Task: estimate the HSE06 result for a (100)-oriented surface of Sc4TiO4Se4 in C2/m (film thickness 6.6 Å).
Answer: work function 3.74 eV

Q: What does r2SCAN+SOC give for a (100)-oriented surface of Zr3W3N4 in C2 (film thickness 7.8 Å)?
A: The work function is 3.47 eV.

Task: estimate the LAK result for aluminum incorporated on the molybdenum sublattice in a sheet of MoTe2 (25% Al-doped) (remark: doubtful: the cell isn't fully relaxed).
Answer: work function 4.68 eV

Q: What does HSE06 give for a (010) slab of TaW3 (film thickness ~9 Å, {110}-oriented with respect to the parent cubic axes, Mo in place of the outermost Ta)?
A: The work function is 4.80 eV.

Q: What does r2SCAN give for a (010)-oriented surface of MnCoGe in Pnma (film thickness 7.4 Å)?
A: The work function is 4.71 eV.

Task: estimate the BEEF-vdW result for a (110)-oriented surface of Nb5Mo4 in I4/mmm (film thickness 20.4 Å).
Answer: work function 4.64 eV

Task: estimate the r2SCAN+rVV10 result for the (11-20) surface of NiSiP2 in P3m1 (3.4 Å film).
Answer: work function 5.20 eV

Q: What does r2SCAN give for a (11-20)-oriented surface of Ta2NbWC2 in P3m1 (film thickness 9.3 Å)?
A: The work function is 3.67 eV.

Q: What does HISS give for a (001)-oriented surface of La8Al2Ge in C2/m (film thickness 13.4 Å)?
A: The work function is 2.71 eV.

Q: What does r2SCAN give for the (10-10) surface of Zr6PdSe2 in P-62m (12.9 Å film)?
A: The work function is 3.61 eV.

Q: What does HSE03 give for a (101)-oriented surface of Sc5PtAu4 in P4/mmm (film thickness 9.9 Å)?
A: The work function is 3.63 eV.

Q: What does BEEF-vdW give for a (110)-oriented surface of Ir2CoZn in P4mm (film thickness 3.8 Å)?
A: The work function is 5.09 eV.

Task: estimate the PBEsol result for a (001) slab of Cu3V2O8 (thickness ≈ 12 Å).
Answer: work function 6.52 eV

Task: estimate the r2SCAN+SOC result for the (100) surface of TiIrAu in C2/m (17.4 Å film).
Answer: work function 4.81 eV

Task: estimate the r2SCAN result for a (10-10)-oriented surface of PdNi2Au3Sn6 in P-3m1 (film thickness 10.7 Å).
Answer: work function 4.46 eV

Q: What does r2SCAN give for a (101)-oriented surface of NbRh in P4/mmm (film thickness 11.4 Å) (remark: doubtful: the cells may differ in a second way, such as a distortion that only some of them made, so their differences needn't come from the stated change)?
A: The work function is 4.25 eV.

Q: What does optB86b-vdW give for iodine incorporated on the selenium sublattice (3-fold site) in a sheet of Bi2Sb2Se3Te3 (substitution level 1/6)?
A: The work function is 4.53 eV.

Q: What does LDA give for the (10-10) surface of Ti3Ni3Ge2Si in P-62m (21.3 Å film)?
A: The work function is 3.99 eV.

Task: estimate the PBEsol result for a (10-11)-oriented surface of Rh2Ni3 in R-3m (film thickness 8.9 Å).
Answer: work function 4.88 eV

Task: estimate the HSE06 result for a (110)-oriented surface of Nb4Ru in C2/m (film thickness 12.7 Å).
Answer: work function 4.08 eV

Q: What does HSEsol give for a (110)-oriented surface of ScAg8 in I4/mmm (film thickness 12.2 Å)?
A: The work function is 4.09 eV.

Q: What does r2SCAN give for a (0001)-oriented surface of Y2Pt6Si in R-3m (film thickness 11.5 Å) (remark: doubtful)?
A: The work function is 4.86 eV.

Task: estimate the r2SCAN+SOC result for phosphorus incorporated on the sulfur sublattice (next to 2 Mo and 1 Ta) in a sheet of TaMoS2Se2 (substitution level 1/12) (remark: doubtful).
Answer: work function 5.73 eV

Q: What does r2SCAN give for the (010) surface of Ca2AuGe2 in C2/m (8.9 Å film)?
A: The work function is 3.38 eV.

Task: estimate the r2SCAN result for a (110)-oriented surface of Ti2NbZn3 in P4/mmm (film thickness 7.9 Å).
Answer: work function 4.03 eV

Q: What does WC give for the (110) surface of YZrN2 in P4/mmm (7.0 Å film)?
A: The work function is 1.76 eV.

Q: What does PBEsol give for a (001)-oriented surface of NpB12 in Fm-3m (film thickness 3.7 Å)?
A: The work function is 5.85 eV.

Q: What does r2SCAN give for a (110)-oriented surface of PdNi2Sn4 in C2/m (film thickness 11.6 Å)?
A: The work function is 4.53 eV.

Q: What does LDA give for a (11-20)-oriented surface of SrIrCoO6 in P312 (film thickness 7.6 Å) (remark: doubtful)?
A: The work function is 5.73 eV.

Q: What does PBEsol give for the (0001) surface of Mo2Cr in P-3m1 (13.2 Å film)?
A: The work function is 3.97 eV.

Task: estimate the rVV10 result for a sheet of NiNb2S4Se2 in C2/m (2 layers).
Answer: work function 5.49 eV

Q: What does vdW-DF2 give for the (010) surface of YPtAl in Pnma (6.6 Å film)?
A: The work function is 4.19 eV.